Calculated properties

Q: What does HISS give for a (001)-oriented surface of monoclinic Au5In2 (No. 15) (15.0 Å slab)?
A: The theoretical band gap E_g is 0.00 eV.

Task: estimate the r2SCAN+SOC result for In-site Mg in hexagonal Hf3Ti2In3 (No. 193) (16.7% Mg doping).
Answer: density of states within about 0.4 eV of the Fermi energy 1.094 states/eV per atom